{"compound": "monoclinic zirconia", "system": "nearest-neighbor N_O–Ca_Zr pair, ground-state configuration in each charge state", "method": "HSE06", "remark": "the supercell may bias an open shell's anisotropy; not checked against measurements", "formation enthalpy change ΔHf of the defect (q = +1, EF = E_VBM) at -1.5% hydrostatic volumetric strain [meV]": 194, "formation enthalpy change ΔHf of the defect (q = +1, EF = E_VBM) at +1.5% hydrostatic volumetric strain [meV]": -194, "E_form(ε_biax = -2%) − E_form(ε_biax = 0), (001) plane, q = +1, EF = EV [meV]": 218, "E_form(ε_biax = +2%) − E_form(ε_biax = 0), (001) plane, q = +1, EF = EV [meV]": -354, "formation energy relative to the unstrained crystal at -1% strain under [100] uniaxial stress, charge +1, Fermi energy at the valence band edge [meV]": 72, "formation energy relative to the unstrained crystal at +1% strain under [100] uniaxial stress, charge +1, Fermi energy at the valence band edge [meV]": -74}
{"compound": "rutile SnO2", "space_group": "P42/mnm", "system": "Mn on Sn's site, net spin 3 μB at charge 0 and 4 μB at charge -1", "method": "HISS + one-dimensional multiphonon theory with HSE06 coupling", "remark": "the carrier changes its orbital on the way; other routes probably dominate; such values missed their lab check badly, and real capture can be far faster", "direct non-radiative multiphonon capture cross-section for holes at 300 K, defect initially in charge state -1 [cm²]": 1.6e-22}
{"compound": "non-crystalline GeS2", "system": "reaction S-S + CH3OH → S-OCH3 + H-S of one molecule with one S-S bond, one 2.06 Å S–S bond picked for a low transition state, attacked S bonded to 1 S and 1 Ge, leaving S bonded to 1 S and 1 Ge at 100° to the bond", "method": "PBE0-D3(BJ) on r²SCAN+rVV10 geometries", "remark": "the same calculation in r2SCAN+rVV10 missed its lab check on reaction energies; a learned potential made the glass; other bonds change too", "reaction energy relative to the gas-phase molecule and the pristine glass (negative = exothermic) [eV]": 1.19}
{"compound": "SiO2-on-silicon system with (110) substrate orientation", "system": "Si atom (bonded to 1 O at 1.65 Å and 3 Si at 2.33 to 2.38 Å; bonded to the added O; 0.8 Å into the Si from the interface) at interstitial O (charge 0; 0.7 Å into the Si from the interface) in a stack", "method": "r²SCAN ΔSCF on HSE06 geometries", "remark": "atoms' shifts narrowly missed their lab check; one small model of the interface; the frozen core made Si's shifts 12% too large in test molecules", "Si 2p binding energy shift with respect to the same atom without the defect [eV]": 0.77}
{"compound": "a single Cu adatom on Rh(111) with a quarter monolayer of O", "method": "GGA-PBEsol", "remark": "the added element's arrangement is assumed", "nearest-neighbor Rh distance at the lowest-energy site [Å]": 2.42, "zad − z_top(clean) at the lowest-energy site [Å]": 0.67, "net Bader charge at the lowest-energy adsorption site [e]": 0.25, "abs(ms) of the adatom from Hirshfeld partitioning, lowest-energy adsorption site [μ_B]": 0.00}
{"compound": "amorphous Na2Si2O5", "system": "one N2 molecule, at one cell's bottleneck, in a ring of 2 Na, 4 Si and 6 O atoms, centred 2.23 Å from the nearest atom of the undisturbed glass, closest contact N to Na 2.44 Å, at the transition state", "method": "r²SCAN+rVV10", "remark": "a learned potential made the glass", "rigid-host harmonic ω_max of the guest [cm-1]": 2480, "harmonic wavenumber ν̃ of the 2nd highest guest mode in a rigid glass matrix [cm-1]": 350, "3rd largest harmonic wavenumber of the guest species with the host immobilized [cm-1]": 310, "4th highest harmonic eigenfrequency of the guest with the glass immobilised [cm-1]": 210, "5th highest harmonic eigenfrequency of the guest with the glass immobilised [cm-1]": 160}
{"compound": "zinc-blende ZnS(110), with one H2S for each top Zn, a third of them split into SH and H", "system": "band of the symmetric Si-C stretch of CH3 bonded to Si (one mode per cell) at the reacting site after the step S-H* + SiMe3(NMe2) → S-SiMe3* + HNMe2, 1.2 nm² cell", "method": "r²SCAN+rVV10", "remark": "the product may have lower forms", "⟨d⟩ of the stretching bonds [Å]": 1.858, "Cartesian interatomic force constant along the bond [eV/Å²]": 15.2}
{"compound": "amorphous In-Ga-Zn-O (In:Ga:Zn = 3:2:1)", "system": "O atom (neighbours Ga at 1.90 Å (which has 4 O), Ga at 1.94 Å (3 O), Zn at 2.09 Å (4 O), In at 2.12 Å (6 O); 2.84 Å from the defect) at an O vacancy holding one H (charge -1; as H on metal; the missing O was bonded to 1 In, 1 Ga and 1 Zn; nearest metals In at 1.7 Å, Ga at 1.8 Å, Ga at 2.7 Å, Ga at 3.1 Å and In at 3.7 Å)", "method": "LAK on r²SCAN geometries", "remark": "such values missed their lab check; a learned potential made the glass; metals trap two of the electrons, and in HSE06 such forms are almost never as stable as charge +1; includes a lasting rearrangement of the glass; the sign means little, as η is near 1", "¹⁷O C_Q [MHz]": -1.87, "EFG asymmetry parameter η": 0.94}
{"compound": "tetragonal barium titanate", "space_group": "P4mm", "system": "Cd_Ba, μi = μi(pure element) for every species", "method": "HSE06", "remark": "the perfect host is probably unstable at 0 K; not checked against measurements", "energy of defect formation with the Fermi level at the gap centre [eV]": 5.02, "ground-state defect charge for EF − EV = Eg/2 [e]": 0.00, "formation energy in the +2 charge state with the Fermi level at the valence band maximum [eV]": 3.70, "formation energy in the 0 charge state with the Fermi level at the valence band maximum [eV]": 5.02}
{"compound": "amorphous In-Ga-Zn-O (In:Ga:Zn = 3:1:1)", "system": "Ga atom (bonded to 4 O; 3.60 Å from the defect) at an O vacancy (charge 0; the missing O was bonded to 2 In and 1 Ga; nearest metals In at 1.6 Å, Ga at 1.7 Å, In at 2.2 Å, In at 3.1 Å and Zn at 3.5 Å)", "method": "r²SCAN", "remark": "not checked against measurements; a learned potential made the glass; with the core hole its sign may differ", "initial-state Ga 1s core-level binding energy shift relative to the Ga average in the defect-free film [eV]": 0.26, "Ga 1s binding energy shift without final-state effects, relative to the same atom in the absence of the defect [eV]": 0.08}
{"compound": "copper", "space_group": "Fm-3m", "system": "brittle cleavage along a (111) sheet of Al solutes occupying Cu lattice sites, Γ_Al = 9.04 nm⁻² (1 per 2 primitive 2D cells), cell charge q = 0, cleaved between atomic planes spaced by 2.06 Å", "method": "RPBE on rescaled r²SCAN geometries", "remark": "not checked against measurements", "relaxed work of separation W_sep (both surfaces combined) [J/m2]": 2.03}
{"compound": "amorphous Ga-Zn oxide (Ga:Zn = 5:1)", "system": "Ga atom (with a share of the trapped electrons; neighbours O at 1.84, 1.91 and 1.94 Å; nearest metal Ga at 2.40 Å; 3.2 Å from the defect) at interstitial H (charge -1; as a hydroxyl; nearest metals Ga at 2.5 Å, Ga at 2.8 Å, Ga at 2.8 Å, Ga at 2.8 Å and Zn at 3.2 Å)", "method": "HSE06 on r²SCAN geometries", "remark": "such values missed their lab check; a learned potential made the glass; metals trap two of the electrons", "⁷¹Ga QCC (C_Q) [MHz]": -24.3, "EFG asymmetry parameter η": 0.24}
{"compound": "amorphous In-Ga-Zn oxide (In:Ga:Zn = 4:1:1)", "system": "O atom (bonded to 4 In at 2.06 to 2.32 Å), defect-free, quenched sample 5", "method": "r²SCAN", "remark": "such values missed their lab check; a learned potential made the glass; the sign means little, as η is near 1", "¹⁷O C_Q [MHz]": 2.08, "EFG asymmetry parameter η": 0.92}
{"compound": "CH3 on NiAl(110), Al/Ni-terminated, precovered with EtCp at 3.0 nm⁻²", "system": "surface cell area 1.64 nm²", "method": "r²SCAN+rVV10//rev-vdW-DF2", "remark": "the same calculation in rev-vdW-DF2 missed its lab check on clean surfaces; the clean surface's cell may differ in width", "change in adsorption energy relative to the clean surface (positive = weaker binding) [eV]": 0.31}
{"compound": "loss of one H atom from adsorbed CH3CH2OH to the Ir(111) surface, leaving CH2CH2OH* and H*, at a CO precoverage of 7.8 per nm²", "system": "surface cell area 1.03 nm²", "method": "harmonic transition-state theory on optB88-vdW//rev-vdW-DF2", "remark": "the same calculation in rev-vdW-DF2 missed its lab check on clean surfaces' barriers; the barrier may be too high, as the path starts above the reactants' lowest state; the layer rearranges into a higher form than its reference, and a lower one may exist", "log10 γ (reaction probability per gas-phase collision with the surface, no blocking by the layer, 300 °C)": -10.9}
{"compound": "amorphous In-Ga-Zn-O (In:Ga:Zn = 2:3:1)", "system": "O atom (neighbours Ga at 1.84 Å (which has 4 O), Ga at 1.91 Å (5 O), In at 2.22 Å (5 O); 2.49 Å from the defect) at an O vacancy (charge 0; the missing O was bonded to 1 In and 2 Ga; nearest metals Ga at 1.5 Å, In at 1.9 Å, Ga at 2.4 Å, Ga at 3.3 Å and Ga at 3.7 Å)", "method": "HSE06 ΔSCF on r²SCAN geometries", "remark": "not checked against measurements; a learned potential made the glass", "ΔEB(O 1s) with respect to the pristine-film O average [eV]": -0.27}